Simulation summary

## β-ZrF4(100) with one ZrF4 adunit, reaction Zr* + 4 F* + SiI4(g) → ZrF3I(g) + SiFI3(g) at the added Zr atom (originally bonded to 6 F), 1.54 nm² surface cell
ωB97M-V//r²SCAN+rVV10 results
remark: r2SCAN+rVV10 missed its lab check on which materials etch
overall reaction energy per atom removed: 1.82 eV

## HfF4(-111), reaction Hf* + 4 F* + 3 H(Me2amd)(g) → Hf vacancy + HfF(Me2amd)3(g) + 3 HF(g) (Me2amd = N,N'-dimethylacetamidinate) at a top Hf atom (originally bonded to 6 F), 1.78 nm² cell
r²SCAN+rVV10 results
remark: this method missed its lab check on which materials etch
overall reaction energy per atom removed: 4.20 eV

## α-AlF3(11-20), reaction Al* + 3 F* + 3 HBr(g) → Al vacancy + AlBr3(g) + 3 HF(g) at a top Al atom (originally bonded to 5 F), 1.39 nm² cell
ωB97M-V//r²SCAN+rVV10 results
remark: r2SCAN+rVV10 missed its lab check on which materials etch
overall reaction energy per atom removed: 4.71 eV

## MgCl2 bulk phase (space group R-3m), etch reaction MgCl2(s) + 2 CH3SH(g) → Mg(SCH3)2(g) + 2 HCl(g)
ωB97M-V//r²SCAN+rVV10 results
remark: only r2SCAN+rVV10 has a lab check's verdict
overall reaction energy per atom removed: 4.53 eV

## surface-fluorinated monoclinic ZrO2(-111) (F coverage: 18.0 atoms/nm²), reaction Zr* + 4 F* + Hhfac(g) → Zr vacancy + ZrF3(hfac)(g) + HF(g) at a top Zr atom (originally bonded to 6 F; already out on the surface, 6.4 Å from its lattice site), with surface reconstruction, 1.33 nm² surface cell
r²SCAN+rVV10 results
remark: this method missed its lab check on which materials etch; the surface has many rebuilt forms, and lower ones may exist; the surface is metastable, as it has a lower form
overall reaction energy per atom removed: 2.44 eV

## fluorinated bixbyite In2O3(111), with 3.4 F per nm², reaction In* + 3 F* + Hdmae(g) → In vacancy + InF2(dmae)(g) + HF(g) (dmae = 2-dimethylaminoethoxide) at a top In atom (originally bonded to 3 O and 3 F), 1.78 nm² cell
r²SCAN+rVV10 results
remark: this method missed its lab check on which materials etch
overall reaction energy per atom removed: 5.74 eV

## ScF3 bulk phase (space group Pm-3m), etch reaction ScF3(s) + CH3CN(g) → ScF3(CH3CN)(g)
r²SCAN+rVV10 results
overall reaction energy per atom removed: 2.46 eV

## GaF3(01-12) at its fivefold site, reaction Ga* + 3 F* + Hacnac(g) → Ga vacancy + GaF2(acnac)(g) + HF(g) (acnac = 4-iminopent-2-en-2-olate) at a top Ga atom (originally bonded to 5 F), 2.01 nm² surface cell
RPBE//r²SCAN+rVV10 results
remark: r2SCAN+rVV10 missed its lab check on which materials etch
overall reaction energy per atom removed: 1.49 eV